First-principles data

- PbCdSnTeSe2 [Cm]: PBEsol average nearest-neighbor distance around Te (CN = 6) 3.078 Å, average nearest-neighbor distance around Se (CN = 6) 2.982 Å